Calculated properties

Q: What does RPBE ΔSCF on r2SCAN+rVV10 geometries give for a surface Ru atom (bonded to H, 6 Al and 4 Ru; 0.1 Å above the adsorbate-free surface's top heavy atom) beside intact adsorbed SiH3(NEt2) on bare RuAl(110) surface (adsorbed at a surface density of 1.00 × 10¹⁴ per cm²) (remark: its lab check passed, but had no case like this; at best metastable, as a reacted form is lower)?
A: The binding energy offset of the ruthenium 3d5/2 photoemission peak from the substrate's own peak is -0.04 eV.